- hexagonal germanium(IV) oxide, Alᵢ diffusion, path: the lowest for long-range travel along one line, charge +3: HSE (remark: a rival form or path lies close; not checked against measurements) lowest eigenvalue of the saddle-point elastic dipole tensor relative to the orientation-averaged ground state (positive for lattice expansion) -4.9 eV, intermediate principal component of the activation elastic dipole, saddle point minus orientation-averaged ground state (positive if it expands the crystal) 1.0 eV, maximum eigenvalue of the elastic dipole difference P_saddle − ⟨P_gs⟩, with ⟨ ⟩ the average over orientations (positive = expansive) 1.3 eV